Pd6InSb2 (space group P-62m) by DFT (r2SCAN) → C11 215 GPa, C12 127 GPa, C13 119 GPa, C33 138 GPa, C44 48.7 GPa
Hf₃TaC₄ (space group Cmmm) by DFT (r2SCAN) → C11 549 GPa, C12 116 GPa, C13 141 GPa, C22 589 GPa, C23 115 GPa, C33 549 GPa
Mn2Co2NiRhAl2 (space group P-4m2) by DFT (r2SCAN) → C11 344 GPa, C12 56.2 GPa, C13 142 GPa, C33 261 GPa, C44 145 GPa, C66 64.8 GPa
La₂Cu₂In (space group P4/mbm) by DFT (r2SCAN) → C11 78.8 GPa, C12 51.1 GPa, C13 53.2 GPa, C33 81.2 GPa, C44 30.9 GPa, C66 27.4 GPa
ScZrPd₂Sn₂ (space group R3m) by DFT (r2SCAN) → C11 177 GPa, C12 85.6 GPa, C13 82.6 GPa, C33 178 GPa, C44 42.8 GPa, C14 -2.3 GPa
RhPdP (space group Pnma) by DFT (r2SCAN) → C44 70.2 GPa, C55 64.7 GPa, C66 76.2 GPa
Pb(NH₃)₂Br₂ (space group C2/m) by r2SCAN+rVV10 → C46 0.5 GPa
Zr₃O₃N₂ (space group Cmcm) by DFT (r2SCAN) → C11 303 GPa, C12 144 GPa, C13 126 GPa, C22 317 GPa, C23 90.6 GPa, C33 314 GPa
Ba₂Ru₂Si₂C (space group C2/m) by DFT (r2SCAN) → C11 163 GPa, C12 41.2 GPa, C13 34.8 GPa, C22 134 GPa, C23 37.6 GPa, C33 81.1 GPa
La₃BiO₄Br₄ (space group Pmm2) by r2SCAN+rVV10 → C11 133 GPa, C12 53.0 GPa, C13 39.0 GPa, C22 131 GPa, C23 38.3 GPa, C33 40.8 GPa
La₄Ru₃ (space group C2/m) by DFT (r2SCAN) → C11 99.6 GPa, C12 54.6 GPa, C13 47.8 GPa, C22 69.3 GPa, C23 49.8 GPa, C33 88.6 GPa
NbNi₂B₄ (space group Immm) by DFT (r2SCAN) → C11 570 GPa, C12 151 GPa, C13 134 GPa, C22 483 GPa, C23 143 GPa, C33 594 GPa
Ba3Ca2Ge2N6 (space group C2/c) by DFT (r2SCAN) → C46 -4.4 GPa
C₁₂H₁₄N₂S₆ (space group P1̄) by r2SCAN+rVV10 → C45 0.0 GPa, C46 0.4 GPa, C56 -0.4 GPa
WNi (space group P2₁/m) by DFT (r2SCAN) → C44 122 GPa, C55 64.5 GPa, C66 94.3 GPa, C15 -17.7 GPa, C25 -61.5 GPa, C35 64.8 GPa
Ti6Al2P (space group P-62m) by DFT (r2SCAN) → C11 237 GPa, C12 75.4 GPa, C13 100 GPa, C33 178 GPa, C44 96.9 GPa
CaYP₇O₂₀ (space group C2/c) by DFT (r2SCAN) → C11 96.5 GPa, C12 35.3 GPa, C13 9.4 GPa, C22 78.4 GPa, C23 26.8 GPa, C33 75.6 GPa
HfTaB₄ (space group Immm) by DFT (r2SCAN) → C44 258 GPa, C55 254 GPa, C66 255 GPa
Fe₂₃O₂₅ (space group P1̄) by r2SCAN+U → C44 69.2 GPa, C55 56.9 GPa, C66 70.4 GPa, C14 6.6 GPa, C15 -6.5 GPa, C16 -4.6 GPa
Bi₃Mn₂O₇ (space group P2₁) by r2SCAN+U → C11 96.3 GPa, C12 14.9 GPa, C13 32.2 GPa, C22 66.6 GPa, C23 47.3 GPa, C33 119 GPa
HfTaCo2Ir2Zn2 (space group P-4m2) by DFT (r2SCAN) → C11 327 GPa, C12 112 GPa, C13 180 GPa, C33 255 GPa, C44 114 GPa, C66 38.3 GPa
In₄SnSe₇ (space group Pc) by r2SCAN+rVV10 → C46 -0.2 GPa
Sr₄Cu₃Ga (space group Pmm2) by DFT (r2SCAN) → C44 19.6 GPa, C55 18.2 GPa, C66 14.0 GPa
BaAg₂GeTeS₃ (space group P1) by r2SCAN+rVV10 → C44 18.9 GPa, C55 16.3 GPa, C66 16.6 GPa, C14 -3.8 GPa, C15 6.4 GPa, C16 -6.1 GPa